Computed values

Compound & System & Method & Remark & Mean ICOHP of the intact back bonds to Hf before the modification (surface N bonded to 1 H of the added atoms) [eV] & Mean ICOHP of the intact back bonds to Hf after the modification (surface N bonded to 1 H of the added atoms) [eV] \\
\hline
aminated m-HfO2(001) surface with 3.8 bridging NH2 and 3.8 bridging OH groups per nm², following uptake of 3.8 HCl molecules per nm² & surface unit cell of 1.05 nm² & r2SCAN+rVV10 & a rebuilt layer, which a real surface needn't reach; from a provisional projection; the starting surface has a lower form & -4.45 & -3.15 \\